WMgYLiN$_{4}$ (Pc, #7) by r²SCAN → density 5.42 g/cm³, cohesive energy 5.49 eV/atom
manganocolumbite (Nb$_{2}$MnO$_{6}$) by r2SCAN+U → density 5.26 g/cm³, energy above competing phases -59 meV/atom [experiment: density 5.28 g/cm³ (manganocolumbite)]
HfAl$_{6}$Ga$_{4}$Pb$_{3}$O$_{20}$ (C2/m, #12) by r²SCAN → density 6.02 g/cm³, energy above competing phases 31 meV/atom, cohesive energy 5.67 eV/atom
Sc3Ru4Sn (R3) by r²SCAN → density 8.13 g/cm³, energy above competing phases 289 meV/atom, cohesive energy 5.35 eV/atom, states at Fermi level 0.76 per eV per atom
chalcopyrite BeCN$_{2}$ (I-42d, #122) by r²SCAN → density 3.34 g/cm³, cohesive energy 5.71 eV/atom
KCo2Al8Si (Cmmm) by r²SCAN → density 3.24 g/cm³, energy above competing phases -11 meV/atom, cohesive energy 3.94 eV/atom, states at Fermi level 0.12 per eV per atom
Y2H3F (Pn-3m) by r²SCAN → density 4.46 g/cm³, energy above competing phases 98 meV/atom, cohesive energy 4.19 eV/atom, states at Fermi level 0.28 per eV per atom
InS (I4/mmm, #139) by r2SCAN+rVV10 → density 5.54 g/cm³, cohesive energy 3.53 eV/atom [experiment: InS (Pnnm): density 5.18 g/cm³]
Ba2GaN2 (I4/mmm) by optB86b-vdW → density 5.58 g/cm³, energy above competing phases 73 meV/atom, states at Fermi level 0.43 per eV per atom
FeMn$_{10}$Ge$_{9}$N$_{20}$ (I-4, #82) by r²SCAN → density 5.47 g/cm³, energy above competing phases 27 meV/atom, cohesive energy 4.57 eV/atom, states at Fermi level 0.23 per eV per atom
AlTe (R3m) by r2SCAN+rVV10 → density 4.10 g/cm³, cohesive energy 3.56 eV/atom
TaHf$_{6}$N$_{7}$ (R-3, #148) by r²SCAN → density 13.99 g/cm³, energy above competing phases 79 meV/atom, cohesive energy 7.45 eV/atom, states at Fermi level 0.29 per eV per atom